Relaxed structures from a DFT study of these cases:
- H2O adsorbed on a full inhibitor layer of butanal (bound by butanal → C4H7O* + ½ H2; 5.6 per nm²) on bare TiN(100)
- the reaction C4H7O* + H2O → butanal + OH* at a full inhibitor layer of butanal (bound by butanal → C4H7O* + ½ H2; 5.6 per nm²) on bare TiN(100)

They can include metastable forms and reference structures, such as a clean host or a free molecule. Learned potentials proposed many of the starting structures, and made any amorphous part.

A slab (C40H72N80O11Ti80), relaxed in r2SCAN+rVV10 with the first 80 atoms held:
283
Lattice="13.3585 0 0 0 13.3585 0 0 0 30" pbc="T T F"
N 0 0 6
N 6.679 0 6
Ti 4.676 0.668 6
Ti 11.355 0.668 6
N 2.672 1.336 6
N 9.351 1.336 6
Ti 0.668 2.004 6
Ti 7.347 2.004 6
N 5.343 2.672 6
N 12.023 2.672 6
Ti 3.34 3.34 6
Ti 10.019 3.34 6
N 1.336 4.008 6
N 8.015 4.008 6
Ti 6.011 4.676 6
Ti 12.691 4.676 6
N 4.008 5.343 6
N 10.687 5.343 6
Ti 2.004 6.011 6
Ti 8.683 6.011 6
N 0 6.679 6
N 6.679 6.679 6
Ti 4.676 7.347 6
Ti 11.355 7.347 6
N 2.672 8.015 6
N 9.351 8.015 6
Ti 0.668 8.683 6
Ti 7.347 8.683 6
N 5.343 9.351 6
N 12.023 9.351 6
Ti 3.34 10.019 6
Ti 10.019 10.019 6
N 1.336 10.687 6
N 8.015 10.687 6
Ti 6.011 11.355 6
Ti 12.691 11.355 6
N 4.008 12.023 6
N 10.687 12.023 6
Ti 2.004 12.691 6
Ti 8.683 12.691 6
Ti 0 0 8.112
Ti 6.679 0 8.112
N 4.676 0.668 8.112
N 11.355 0.668 8.112
Ti 2.672 1.336 8.112
Ti 9.351 1.336 8.112
N 0.668 2.004 8.112
N 7.347 2.004 8.112
Ti 5.343 2.672 8.112
Ti 12.023 2.672 8.112
N 3.34 3.34 8.112
N 10.019 3.34 8.112
Ti 1.336 4.008 8.112
Ti 8.015 4.008 8.112
N 6.011 4.676 8.112
N 12.691 4.676 8.112
Ti 4.008 5.343 8.112
Ti 10.687 5.343 8.112
N 2.004 6.011 8.112
N 8.683 6.011 8.112
Ti 0 6.679 8.112
Ti 6.679 6.679 8.112
N 4.676 7.347 8.112
N 11.355 7.347 8.112
Ti 2.672 8.015 8.112
Ti 9.351 8.015 8.112
N 0.668 8.683 8.112
N 7.347 8.683 8.112
Ti 5.343 9.351 8.112
Ti 12.023 9.351 8.112
N 3.34 10.019 8.112
N 10.019 10.019 8.112
Ti 1.336 10.687 8.112
Ti 8.015 10.687 8.112
N 6.011 11.355 8.112
N 12.691 11.355 8.112
Ti 4.008 12.023 8.112
Ti 10.687 12.023 8.112
N 2.004 12.691 8.112
N 8.683 12.691 8.112
Ti 4.663 0.647 10.216
Ti 11.368 0.66 10.216
N 2.673 1.342 10.233
N 9.352 1.331 10.249
Ti 0.67 1.988 10.221
Ti 7.347 2.021 10.207
N 5.34 2.662 10.239
N 12.022 2.678 10.224
Ti 3.354 3.363 10.227
Ti 10.004 3.351 10.213
N 1.332 4.005 10.247
Ti 6.004 4.662 10.224
Ti 12.681 4.713 10.21
Ti 2.019 6.005 10.24
Ti 8.719 6.017 10.217
N 6.688 6.683 10.243
Ti 4.661 7.347 10.226
Ti 11.351 7.357 10.237
Ti 0.642 8.666 10.23
Ti 7.36 8.718 10.224
Ti 3.37 10.035 10.221
Ti 10.026 9.988 10.238
N 1.337 10.677 10.242
Ti 6.009 11.33 10.215
Ti 12.685 11.36 10.23
N 10.682 12.014 10.239
Ti 1.986 12.691 10.223
Ti 8.679 12.666 10.227
N 6.679 13.354 10.231
N 8.012 4.017 10.254
N 4.012 5.345 10.266
N 10.689 5.35 10.262
N 0.003 6.684 10.278
N 2.666 8.025 10.258
N 9.35 8.013 10.277
N 5.349 9.343 10.27
N 12.023 9.351 10.275
N 8.022 10.687 10.271
N 4.006 12.023 10.259
N 13.357 13.356 10.263
Ti 2.662 1.33 12.216
Ti 12.032 2.656 12.196
N 12.684 4.655 12.235
Ti 6.667 6.676 12.209
Ti 1.327 10.702 12.221
Ti 10.692 12.043 12.222
Ti 6.676 13.357 12.203
N 4.673 0.667 12.297
N 11.346 0.675 12.334
Ti 9.33 1.34 12.303
N 0.665 2.003 12.323
N 7.344 1.974 12.262
Ti 5.344 2.658 12.318
N 10.037 3.338 12.28
Ti 1.342 4.013 12.3
N 6.028 4.679 12.327
N 2.038 6.016 12.302
N 8.668 5.996 12.297
N 4.686 7.337 12.293
N 11.363 7.348 12.324
Ti 2.689 8.02 12.299
N 0.673 8.689 12.345
N 7.336 8.678 12.32
N 3.33 10.042 12.292
N 10.023 10.033 12.317
N 6.015 11.365 12.297
N 12.693 11.365 12.316
N 1.992 12.695 12.314
N 8.684 12.706 12.336
N 3.329 3.322 12.357
Ti 8.021 4.016 12.373
Ti 4.03 5.329 12.502
Ti 10.696 5.32 12.525
Ti 13.353 6.684 12.453
Ti 5.354 9.358 12.469
Ti 4.004 12.025 12.505
Ti 13.353 0.01 12.58
Ti 9.344 8.009 12.555
Ti 12.033 9.356 12.584
Ti 8.016 10.703 12.557
O 0.174 6.272 14.316
O 5.092 9.298 14.349
O 13.326 0 14.4
O 5.675 2.522 14.429
O 8.051 3.599 14.362
O 4.141 5.319 14.384
O 10.777 5.269 14.352
O 9.143 7.948 14.369
O 11.985 9.419 14.407
O 7.954 10.809 14.391
O 4.007 12.203 14.365
H 6.6 2.911 14.527
H 3.309 7.294 14.636
C 9.029 2.787 14.727
H 12.915 3.709 14.696
C 0.949 5.288 14.724
H 3.52 0.789 14.842
C 0.604 3.974 14.828
H 7.97 0.964 14.922
C 8.948 1.442 14.917
H 9.994 3.278 14.865
H 5.129 3.036 15.049
H 1.97 5.568 14.993
C 3.032 8.278 15.019
H 7.232 8.312 15.02
C 3.958 9.268 15.014
H 11.045 1.044 15.122
H 1.387 1.997 15.05
H 6.055 5.271 15.134
C 3.982 13.223 15.215
C 8.215 7.958 15.336
H 6.852 12.319 15.25
H 10.021 12.992 15.312
H 2.538 3.286 15.4
C 4.998 5.135 15.386
H 0.932 8.052 15.372
H 10.586 10.551 15.393
H 1.646 11.624 15.36
C 10.097 0.701 15.549
C 1.492 2.981 15.518
C 11.094 5.8 15.53
H 11.21 6.883 15.523
C 11.399 9.831 15.53
C 7.534 11.486 15.458
H 3.757 10.178 15.589
C 0.139 13.022 15.679
C 1.82 8.405 15.897
H 1.65 9.465 16.097
C 1.021 12.114 16.105
H 12.856 0.21 16.368
C 4.493 13.198 16.451
H 11.159 4.001 16.609
C 4.625 4.773 16.626
C 11.277 5.082 16.645
C 8.476 7.617 16.605
H 5.633 7.393 16.683
C 11.739 9.382 16.745
C 7.894 11.185 16.714
H 3.56 4.68 16.821
H 7.472 4.958 16.817
H 9.485 7.301 16.844
H 12.537 8.646 16.804
H 4.943 12.272 16.8
H 3.994 1.861 16.876
H 7.035 3.255 16.883
H 6.08 9.084 16.882
H 8.522 10.31 16.856
C 1.149 2.862 17.004
C 10.116 0.885 17.068
H 0.097 2.593 17.138
H 2.116 6.589 17.064
C 1.961 7.658 17.225
C 4.538 1.034 17.345
H 10.373 1.916 17.322
H 5.578 1.38 17.439
C 6.988 4.198 17.434
C 6.091 8.108 17.369
H 10.838 0.22 17.548
H 9.134 0.681 17.493
H 1.757 2.097 17.491
H 1.31 3.816 17.514
C 1.235 11.74 17.533
H 6.995 12.891 17.616
C 7.507 7.698 17.738
H 1.01 10.673 17.659
C 5.547 4.552 17.786
H 11.71 6.779 17.833
H 1.066 7.773 17.843
H 2.819 8.032 17.791
H 2.306 11.833 17.755
C 7.492 11.966 17.922
C 11.634 5.695 17.957
C 11.055 9.784 18.017
H 10.754 10.837 17.963
H 10.12 9.219 18.131
H 7.584 4.081 18.341
H 12.629 5.352 18.272
H 7.492 6.736 18.265
H 5.462 8.166 18.26
H 5.126 3.753 18.408
H 5.531 5.445 18.426
H 12.711 12.369 18.41
H 0.606 0.251 18.451
H 7.911 8.404 18.479
H 5.652 10.919 18.458
H 8.398 12.269 18.461
C 0.424 12.537 18.545
H 2.936 0.498 18.713
C 3.991 0.773 18.748
H 9.637 5.745 18.807
C 6.607 11.199 18.908
C 10.628 5.366 19.062
H 10.541 4.284 19.198
H 12.861 10.066 19.201
H 7.095 10.279 19.234
H 4.529 13.31 19.225
C 11.909 9.537 19.257
H 4.091 1.655 19.384
H 12.131 8.472 19.364
H 0.68 12.241 19.563
H 6.406 11.802 19.796
H 10.929 5.801 20.017
H 11.394 9.861 20.163

A slab (C40H72N80O11Ti80), relaxed in r2SCAN+rVV10 with the first 80 atoms held:
283
Lattice="13.3585 0 0 0 13.3585 0 0 0 30" pbc="T T F"
N 0 0 6
N 6.679 0 6
Ti 4.676 0.668 6
Ti 11.355 0.668 6
N 2.672 1.336 6
N 9.351 1.336 6
Ti 0.668 2.004 6
Ti 7.347 2.004 6
N 5.343 2.672 6
N 12.023 2.672 6
Ti 3.34 3.34 6
Ti 10.019 3.34 6
N 1.336 4.008 6
N 8.015 4.008 6
Ti 6.011 4.676 6
Ti 12.691 4.676 6
N 4.008 5.343 6
N 10.687 5.343 6
Ti 2.004 6.011 6
Ti 8.683 6.011 6
N 0 6.679 6
N 6.679 6.679 6
Ti 4.676 7.347 6
Ti 11.355 7.347 6
N 2.672 8.015 6
N 9.351 8.015 6
Ti 0.668 8.683 6
Ti 7.347 8.683 6
N 5.343 9.351 6
N 12.023 9.351 6
Ti 3.34 10.019 6
Ti 10.019 10.019 6
N 1.336 10.687 6
N 8.015 10.687 6
Ti 6.011 11.355 6
Ti 12.691 11.355 6
N 4.008 12.023 6
N 10.687 12.023 6
Ti 2.004 12.691 6
Ti 8.683 12.691 6
Ti 0 0 8.112
Ti 6.679 0 8.112
N 4.676 0.668 8.112
N 11.355 0.668 8.112
Ti 2.672 1.336 8.112
Ti 9.351 1.336 8.112
N 0.668 2.004 8.112
N 7.347 2.004 8.112
Ti 5.343 2.672 8.112
Ti 12.023 2.672 8.112
N 3.34 3.34 8.112
N 10.019 3.34 8.112
Ti 1.336 4.008 8.112
Ti 8.015 4.008 8.112
N 6.011 4.676 8.112
N 12.691 4.676 8.112
Ti 4.008 5.343 8.112
Ti 10.687 5.343 8.112
N 2.004 6.011 8.112
N 8.683 6.011 8.112
Ti 0 6.679 8.112
Ti 6.679 6.679 8.112
N 4.676 7.347 8.112
N 11.355 7.347 8.112
Ti 2.672 8.015 8.112
Ti 9.351 8.015 8.112
N 0.668 8.683 8.112
N 7.347 8.683 8.112
Ti 5.343 9.351 8.112
Ti 12.023 9.351 8.112
N 3.34 10.019 8.112
N 10.019 10.019 8.112
Ti 1.336 10.687 8.112
Ti 8.015 10.687 8.112
N 6.011 11.355 8.112
N 12.691 11.355 8.112
Ti 4.008 12.023 8.112
Ti 10.687 12.023 8.112
N 2.004 12.691 8.112
N 8.683 12.691 8.112
Ti 4.663 0.649 10.214
Ti 11.369 0.661 10.219
N 2.673 1.341 10.236
Ti 0.67 1.989 10.224
Ti 7.349 2.022 10.208
N 5.339 2.662 10.239
N 12.022 2.678 10.226
Ti 3.352 3.361 10.229
Ti 10.003 3.351 10.215
Ti 6.004 4.661 10.225
Ti 12.681 4.712 10.213
Ti 2.018 6.002 10.237
Ti 8.717 6.016 10.219
N 6.687 6.682 10.242
Ti 4.664 7.345 10.226
Ti 11.348 7.357 10.237
Ti 0.639 8.668 10.227
Ti 7.36 8.715 10.224
Ti 3.372 10.031 10.216
Ti 10.026 9.988 10.238
N 1.338 10.677 10.24
Ti 6.011 11.328 10.21
Ti 12.685 11.362 10.231
N 10.682 12.015 10.239
Ti 1.986 12.692 10.225
Ti 8.681 12.669 10.226
N 6.679 13.354 10.23
N 9.353 1.332 10.25
N 1.331 4.004 10.253
N 8.011 4.017 10.256
N 4.011 5.344 10.265
N 10.689 5.35 10.262
N 0.003 6.684 10.273
N 2.665 8.023 10.255
N 9.35 8.013 10.277
N 5.35 9.341 10.266
N 12.022 9.353 10.274
N 8.023 10.687 10.27
N 4.006 12.023 10.255
N -0.001 13.357 10.265
Ti 6.674 -0.001 12.201
Ti 2.667 1.328 12.223
Ti 12.031 2.655 12.199
N 12.685 4.657 12.241
Ti 6.667 6.673 12.208
Ti 1.328 10.7 12.219
Ti 10.693 12.044 12.223
N 4.675 0.667 12.294
N 11.348 0.676 12.337
Ti 9.33 1.341 12.309
N 0.666 2.004 12.332
N 7.343 1.975 12.267
Ti 5.344 2.656 12.32
N 10.037 3.34 12.285
Ti 1.338 4.013 12.312
N 6.025 4.677 12.325
N 2.035 6.014 12.305
N 8.666 5.997 12.302
N 4.686 7.334 12.3
N 11.36 7.351 12.321
Ti 2.69 8.02 12.286
N 0.673 8.693 12.339
N 7.335 8.677 12.32
N 3.331 10.03 12.286
N 10.023 10.036 12.32
N 6.017 11.363 12.289
N 12.694 11.367 12.32
N 1.997 12.691 12.321
N 8.685 12.707 12.333
N 3.327 3.32 12.36
Ti 8.017 4.015 12.38
Ti 13.353 6.693 12.44
Ti 4.018 5.326 12.491
Ti 10.698 5.324 12.526
Ti 5.354 9.351 12.478
Ti 4.014 12.013 12.483
Ti 13.354 0.01 12.589
Ti 9.34 8.01 12.56
Ti 12.031 9.356 12.583
Ti 8.015 10.707 12.55
O 0.171 6.342 14.309
O 5.103 9.319 14.347
O 4.026 12.15 14.335
O 13.329 0.019 14.412
O 5.658 2.526 14.427
O 8.043 3.598 14.378
O 4.128 5.302 14.393
O 10.777 5.293 14.352
O 9.137 7.975 14.374
O 11.991 9.41 14.41
O 7.942 10.838 14.386
H 6.587 2.899 14.53
H 3.32 7.336 14.618
C 9.032 2.797 14.733
H 12.886 3.792 14.7
C 0.925 5.362 14.755
H 2.792 0.338 14.886
H 8.007 0.951 14.915
C 8.976 1.447 14.907
H 9.99 3.3 14.875
C 0.569 4.052 14.871
H 6.081 5.7 14.93
H 5.126 3.085 15.02
H 7.233 8.339 15.042
H 11.08 1.075 15.095
H 1.935 5.642 15.063
C 3.073 8.296 15.077
C 3.998 9.283 15.065
H 6.777 12.353 15.15
C 3.642 13.076 15.203
C 5.12 5.294 15.275
H 10.485 10.444 15.341
H 10.077 13.013 15.305
H 1.307 2.098 15.354
C 8.231 8.033 15.359
H 1.277 11.365 15.37
C 7.486 11.557 15.41
C 10.14 0.725 15.535
C 11.055 5.852 15.527
H 11.179 6.934 15.498
H 0.995 8.038 15.508
C 11.371 9.826 15.514
C 1.387 3.126 15.721
H 2.443 3.408 15.66
H 3.84 10.17 15.686
C 0.15 13.079 15.699
C 1.906 8.365 16.015
C 0.848 12.023 16.126
H 1.746 9.409 16.292
H 13.051 0.428 16.389
C 4.19 13.26 16.408
C 5.053 4.788 16.519
H 11.063 4.077 16.642
C 8.53 7.79 16.641
C 11.189 5.157 16.663
C 7.844 11.333 16.682
H 5.011 12.617 16.707
H 5.705 7.474 16.796
C 11.765 9.5 16.752
H 4.105 4.396 16.885
H 7.084 5.238 16.919
H 9.553 7.521 16.877
H 12.633 8.853 16.857
H 6.086 9.191 16.889
H 8.499 10.486 16.865
H 6.882 2.718 16.995
C 10.178 0.917 17.052
H 4.196 1.92 17.119
H 2.351 6.502 17.061
H 2.642 1.119 17.15
C 0.905 3.203 17.174
C 3.706 0.962 17.342
H 10.418 1.955 17.297
H 13.213 2.91 17.251
C 2.114 7.543 17.29
C 6.242 4.756 17.426
C 6.146 8.245 17.429
H 10.922 0.27 17.521
H 9.206 0.697 17.492
H 0.983 4.231 17.536
C 1.13 11.689 17.549
H 6.929 13.068 17.524
H 0.8 10.661 17.738
H 2.222 11.666 17.68
H 1.485 2.562 17.84
C 7.584 7.917 17.79
C 6.649 3.345 17.86
H 11.511 6.879 17.851
H 1.217 7.553 17.917
H 2.947 7.942 17.873
C 7.4 12.138 17.861
C 11.476 5.793 17.98
C 11.061 9.956 17.999
H 10.873 11.035 17.951
H 10.07 9.49 18.057
H 6.034 5.35 18.325
H 12.472 5.497 18.338
H 5.533 8.33 18.329
H 5.527 11.122 18.33
H 5.851 2.859 18.424
H 7.617 6.997 18.384
H 8.286 12.436 18.433
H 0.833 0.289 18.45
H 7.537 3.379 18.496
H 7.976 8.688 18.471
H 12.775 12.597 18.52
C 0.507 12.614 18.583
H 9.441 5.709 18.728
C 3.931 0.643 18.814
C 6.467 11.389 18.816
H 4.998 0.565 19.035
C 10.444 5.417 19.045
H 3.468 13.053 19.093
H 10.436 4.336 19.208
H 6.93 10.464 19.163
C 11.82 9.618 19.278
H 12.804 10.088 19.299
H 11.968 8.539 19.368
H 3.515 1.423 19.455
H 0.785 12.306 19.592
H 6.238 11.998 19.693
H 10.659 5.899 20.001
H 11.271 9.953 20.16

A slab (C40H70N80O10Ti80), relaxed in r2SCAN+rVV10 with the first 80 atoms held:
280
Lattice="13.3585 0 0 0 13.3585 0 0 0 30" pbc="T T F"
N 0 0 6
N 6.679 0 6
Ti 4.676 0.668 6
Ti 11.355 0.668 6
N 2.672 1.336 6
N 9.351 1.336 6
Ti 0.668 2.004 6
Ti 7.347 2.004 6
N 5.343 2.672 6
N 12.023 2.672 6
Ti 3.34 3.34 6
Ti 10.019 3.34 6
N 1.336 4.008 6
N 8.015 4.008 6
Ti 6.011 4.676 6
Ti 12.691 4.676 6
N 4.008 5.343 6
N 10.687 5.343 6
Ti 2.004 6.011 6
Ti 8.683 6.011 6
N 0 6.679 6
N 6.679 6.679 6
Ti 4.676 7.347 6
Ti 11.355 7.347 6
N 2.672 8.015 6
N 9.351 8.015 6
Ti 0.668 8.683 6
Ti 7.347 8.683 6
N 5.343 9.351 6
N 12.023 9.351 6
Ti 3.34 10.019 6
Ti 10.019 10.019 6
N 1.336 10.687 6
N 8.015 10.687 6
Ti 6.011 11.355 6
Ti 12.691 11.355 6
N 4.008 12.023 6
N 10.687 12.023 6
Ti 2.004 12.691 6
Ti 8.683 12.691 6
Ti 0 0 8.112
Ti 6.679 0 8.112
N 4.676 0.668 8.112
N 11.355 0.668 8.112
Ti 2.672 1.336 8.112
Ti 9.351 1.336 8.112
N 0.668 2.004 8.112
N 7.347 2.004 8.112
Ti 5.343 2.672 8.112
Ti 12.023 2.672 8.112
N 3.34 3.34 8.112
N 10.019 3.34 8.112
Ti 1.336 4.008 8.112
Ti 8.015 4.008 8.112
N 6.011 4.676 8.112
N 12.691 4.676 8.112
Ti 4.008 5.343 8.112
Ti 10.687 5.343 8.112
N 2.004 6.011 8.112
N 8.683 6.011 8.112
Ti 0 6.679 8.112
Ti 6.679 6.679 8.112
N 4.676 7.347 8.112
N 11.355 7.347 8.112
Ti 2.672 8.015 8.112
Ti 9.351 8.015 8.112
N 0.668 8.683 8.112
N 7.347 8.683 8.112
Ti 5.343 9.351 8.112
Ti 12.023 9.351 8.112
N 3.34 10.019 8.112
N 10.019 10.019 8.112
Ti 1.336 10.687 8.112
Ti 8.015 10.687 8.112
N 6.011 11.355 8.112
N 12.691 11.355 8.112
Ti 4.008 12.023 8.112
Ti 10.687 12.023 8.112
N 2.004 12.691 8.112
N 8.683 12.691 8.112
N 6.679 -0.001 10.23
Ti 4.667 0.65 10.218
Ti 11.37 0.657 10.222
N 2.674 1.341 10.227
N 9.354 1.331 10.241
Ti 0.667 1.984 10.22
Ti 7.35 2.025 10.209
N 5.339 2.667 10.24
N 12.022 2.675 10.225
Ti 3.346 3.364 10.212
Ti 10.003 3.352 10.208
N 1.328 4.006 10.25
Ti 6.016 4.671 10.233
Ti 12.679 4.709 10.209
Ti 2.012 6.014 10.24
Ti 8.706 6.005 10.229
Ti 4.67 7.343 10.233
Ti 11.356 7.354 10.229
Ti 0.644 8.67 10.23
Ti 7.352 8.709 10.232
Ti 3.37 10.031 10.228
Ti 10.031 9.998 10.228
N 1.34 10.677 10.24
Ti 6.005 11.334 10.215
Ti 12.689 11.361 10.231
N 10.685 12.016 10.236
Ti 1.993 12.689 10.223
Ti 8.679 12.671 10.218
N 8.012 4.013 10.263
N 4.011 5.347 10.266
N 10.688 5.349 10.261
N 0.003 6.683 10.273
N 6.689 6.684 10.265
N 2.668 8.024 10.265
N 9.35 8.012 10.273
N 5.347 9.343 10.268
N 12.025 9.352 10.274
N 8.02 10.688 10.268
N 4.007 12.025 10.264
N 0.002 13.354 10.267
Ti 6.673 0.004 12.201
Ti 2.664 1.333 12.206
Ti 12.033 2.648 12.196
N 12.678 4.65 12.243
Ti 1.332 10.699 12.218
Ti 10.697 12.042 12.219
N 4.675 0.681 12.317
N 11.352 0.671 12.348
Ti 9.335 1.335 12.295
N 0.667 2.003 12.332
N 7.325 1.982 12.282
Ti 5.342 2.674 12.299
N 3.31 3.321 12.283
N 10.043 3.328 12.262
Ti 1.33 4.015 12.3
N 6.04 4.675 12.322
N 2.028 6.012 12.327
N 8.679 5.984 12.286
Ti 6.674 6.67 12.287
N 4.679 7.323 12.313
N 11.358 7.351 12.316
Ti 2.688 8.01 12.32
N 0.674 8.695 12.346
N 7.334 8.698 12.29
N 3.33 10.043 12.287
N 10.027 10.035 12.307
N 6.012 11.373 12.303
N 12.696 11.366 12.323
N 2.002 12.694 12.319
N 8.686 12.707 12.314
Ti 8.016 3.995 12.435
Ti 4.004 5.329 12.439
Ti 13.342 6.691 12.44
Ti 10.693 5.313 12.546
Ti 9.377 8.019 12.464
Ti 5.359 9.361 12.454
Ti 8.019 10.711 12.539
Ti 4.01 12.049 12.54
Ti 0.006 0.011 12.601
Ti 12.034 9.361 12.595
O 8.212 3.596 14.345
O 4.152 4.965 14.345
O 0.087 6.318 14.314
O 9.094 7.921 14.303
O 5.094 9.24 14.334
O 0.027 0.02 14.424
O 10.731 5.238 14.362
O 11.961 9.37 14.412
O 7.968 10.818 14.369
O 3.976 12.161 14.381
H 7.87 0.954 14.695
H 3.744 2.323 14.698
C 9.084 2.684 14.704
H 12.922 3.727 14.739
C 8.881 1.336 14.792
C 4.982 4.036 14.776
C 0.872 5.377 14.783
H 3.46 7.11 14.85
C 4.743 2.7 14.891
H 10.08 3.065 14.945
C 0.582 4.056 14.93
C 7.935 7.803 14.938
C 3.9 9.186 14.884
C 3.083 8.113 15.042
H 5.969 4.388 15.085
H 1.869 5.702 15.094
H 7.818 5.697 15.114
H 9.838 12.797 15.05
H 7.459 8.746 15.193
H 10.883 0.823 15.325
C 7.33 6.652 15.3
H 3.531 10.141 15.252
H 5.676 0.832 15.386
H 1.517 2.177 15.4
H 0.97 7.901 15.441
H 6.621 11.946 15.432
H 2.498 13.113 15.447
C 9.87 0.448 15.483
C 7.438 11.223 15.52
C 3.395 12.493 15.532
C 10.643 5.577 15.645
C 11.384 9.56 15.598
H 10.74 10.442 15.657
C 13.191 13.337 15.743
C 5.628 1.861 15.762
H 6.638 2.272 15.75
C 1.468 3.202 15.787
H 2.481 3.607 15.75
H 10.224 6.566 15.82
H 5.279 6.257 15.865
C 1.87 8.287 15.918
H 13.33 11.271 15.936
H 1.699 9.361 16.062
H 13.043 0.954 16.205
C 6.186 6.708 16.27
H 11.455 3.81 16.434
H 5.937 7.756 16.458
H 12.188 7.875 16.531
C 13.173 12.21 16.461
C 11.03 4.786 16.655
C 11.557 8.754 16.651
H 8.634 10.008 16.707
C 7.847 10.758 16.707
H 4.713 11.417 16.732
C 3.837 12.062 16.722
C 9.564 0.362 16.978
H 8.512 0.117 17.137
H 4.065 1.52 17.234
C 5.105 1.85 17.199
C 1.009 3.183 17.247
H 2.262 6.548 17.17
C 2.063 7.617 17.28
H 13.349 2.804 17.352
H 6.805 4.962 17.411
H 9.759 1.323 17.459
H 10.163 12.949 17.467
H 5.156 2.856 17.623
C 6.551 6.012 17.583
H 1.022 4.197 17.655
H 5.692 1.177 17.83
H 2.913 8.053 17.811
H 1.666 2.557 17.855
H 1.172 7.73 17.905
H 6.529 11.941 17.892
C 12.896 12.131 17.926
H 2.27 12.935 17.85
H 7.422 6.485 18.045
H 10.016 8.275 18.047
C 10.874 8.959 17.963
H 10.448 9.967 18.005
C 7.274 11.149 18.026
C 3.18 12.355 18.027
C 10.904 5.154 18.094
H 11.955 11.583 18.068
H 10.413 6.127 18.177
H 5.831 9.529 18.176
H 2.203 10.423 18.222
H 12.05 0.749 18.273
H 5.723 6.048 18.294
H 0.294 11.493 18.394
H 9.126 3.974 18.492
H 11.902 5.268 18.539
H 0.416 0.636 18.612
H 3.834 12.98 18.649
C 12.828 0.097 18.673
H 8.062 11.574 18.661
C 6.657 9.952 18.753
C 2.858 11.076 18.802
H 10.638 3.14 18.859
C 10.131 4.108 18.898
H 7.399 9.161 18.887
H 3.771 10.516 19.016
H 12.193 7.711 19.146
H 12.645 9.413 19.137
C 11.796 8.728 19.159
H 6.282 10.233 19.74
H 12.606 13.287 19.728
H 2.371 11.299 19.754
H 10.044 4.396 19.947
H 11.265 8.868 20.103
